We ran hybrid DFT (HSE06) on a (010)-oriented surface of CrAu8Ag2 [P-1] (9.8 Å film) (remark: not the ground state) and found that its work function is 4.78 eV.

When BaSr2Mg3O6 [C2] is calculated with hybrid DFT (HSE06), the shear modulus (Hill average) is 41.96 GPa, the Young's modulus (Hill average) is 108.9 GPa, the energy of mixing from BaMgO2 and SrMgO2 in the P3121 structure is 3.709 meV/atom, the Poisson's ratio (Hill average) is 0.298, the longitudinal speed of sound in a polycrystal is 5.877 km/s and the transverse speed of sound in a polycrystal is 3.155 km/s.

We ran DFT (r2SCAN) on a (100)-oriented surface of ZrTi3Ge2 [I4mm] (3.7 Å film) and found that its mean distance to the nearest neighbour is 2.610 Å, its distance between the film's outermost nuclei is 2.192 Å and its shortest distance between two atoms is 2.517 Å.

When the (010) surface of Cs2PbSbH [P21/m] (9.3 Å film) is calculated with PBEsol+D3(BJ) (remark: doubtful: it includes the strain energy of another functional's geometry), the surface energy is 0.51 J/m².

When the (11-20) surface of SrCrF6 [R-3m] (7.1 Å film) is calculated with MS0, the ionization potential is 8.41 eV.

We ran hybrid DFT (HSE06) on neutral interstitial oxygen in CoPd6Zn [P4/mmm] (32-atom cell) (remark: doubtful) and found that its net spin moment of the cell is 15.94 μB.

When Ni8Al [I4/mmm] is calculated with DFT-PBEsol (remark: without LO-TO splitting), the highest zone-center phonon frequency is 345 cm⁻¹.

We ran DFT-PBEsol on gallium incorporated on the indium sublattice (site 2 of 3) in Pt3In2 [P6_3/mmc] (1 in 16) and found that its substitution energy is -0.14 eV.

When VCr2 [Cmcm] is calculated with DFT (r2SCAN) (remark: doubtful: the reference from which the result counts may be unsound), the formation energy is 0.09 eV per atom.

When 1T-NbSe2 is calculated with GFN1-xTB (tight binding), the density of states within about 0.4 eV of the Fermi level is 1.043 states/eV per atom.

We ran rVV10 on indium incorporated on the chromium sublattice in V2CrS6 [P-1] (1 in 4) (remark: doubtful) and found that its density of states within about 0.4 eV of the Fermi level is 0.478 states/eV per atom, its spin polarisation near the Fermi level is 7.55 %, its net spin moment of the cell is 2.827 μB and its largest spin moment on one atom is 2.255 μB.

When a (100)-oriented surface of CaAuIn [Pnma] (14.6 Å film) is calculated with DFT (r2SCAN), the mean distance to the nearest neighbour is 2.894 Å, the distance between the film's outermost nuclei is 13.80 Å and the shortest distance between two atoms is 2.749 Å.

When PbO2 [I4/m] is calculated with DFT (r2SCAN), the lattice constant a is 11.22 Å, the lattice constant c is 3.388 Å, the density is 7.454 g/cm³, the mean distance to the nearest neighbour is 2.170 Å and the shortest distance between two atoms is 2.157 Å. Measurements on PbO2 (tetragonal, P42/mnm) find a density of 9375 kg/m³ (293 K).

We ran DFT-PBEsol on a (11-20)-oriented surface of Mg2PtSn [P6_3/mmc] (11.5 Å film) (remark: doubtful) and found that its density of states within about 0.2 eV of the Fermi level is 0.259 states/eV per atom.

We ran PET-MAD-S 1.6 (machine-learned potential) on AuSbS2 [P-1] and found that its lowest optical phonon at the zone centre (negative if imaginary) is 33.71 cm⁻¹.

We ran DFT (r2SCAN) on the (100) surface of Hf4NbC5 [I4/m] (7.2 Å film) and found that its density of states within about 0.2 eV of the Fermi level is 0.280 states/eV per atom.

When Ba3MnN3 [P63/m] is calculated with DFT (r2SCAN), the formation energy is -0.83 eV per atom.

We ran DFT-PBEsol on a (110)-oriented surface of CaLaS2 [P4/mmm] (14.3 Å film) and found that its calculated band gap is 0.00 eV.

When BaCuSn3 [I4mm] is calculated with MACE-MPA-0 (machine-learned potential), the lowest optical phonon at the zone centre (negative if imaginary) is 57.89 cm⁻¹.

When RhCo3 [R-3m] is calculated with MACE-MPA-0 (machine-learned potential), the elastic constant C44 is 88.52 GPa and the Poisson's ratio (Hill average) is 0.281.

When neutral interstitial helium in Y2RhAl8 [P4/mmm] (33-atom cell) is calculated with DFT (r2SCAN), the largest shift of a host atom is 0.072 Å.

When VPtS4 [C2/m] is calculated with rVV10, the formation energy is -0.69 eV per atom.

When a (110)-oriented surface of NbCuAl [I4mm] (4.1 Å film) is calculated with DFT-PBEsol, the work function is 4.48 eV.

When oxygen incorporated on the phosphorus sublattice in a sheet of GeP (1 in 18) is calculated with DFT (r2SCAN), the calculated widest gap near the Fermi level is 0.636 eV and the calculated gap between filled and empty levels is 0.000 eV.